Simulation summary

Task: estimate the HSE06 result for the hexagonal Y3PdAl3Si2(10-10) surface [P-62m, No. 189] (5.9 Å thick film).
Answer: workfunction 3.2 eV

Q: What does PBEsol give for the rhombohedral TiNb3CN3(11-20) surface [R3m, No. 160] (4.6 Å thick film)?
A: The workfunction is 3.9 eV.

Q: What does r²SCAN give for a neutral Si interstitial (Si_i) in trigonal Sc3Si5 [P31m, No. 157] (periodic cell with 24 atoms)?
A: The maximum host-atom displacement Δr_max is 0.303 angstrom.

Task: estimate the PBEsol result for monoclinic InAlTe3 [Cc, No. 9].
Answer: average volume per atom 33 Å^3/atom